DFT results

CCSD(T)//ωB97X-D3(BJ) gives the gas-phase dissociative electron attachment e⁻ + AlEt2Cl → AlEtCl + C2H5⁻ (remark: not checked against measurements) a thermochemical threshold energy at 0 K of 3.51 eV.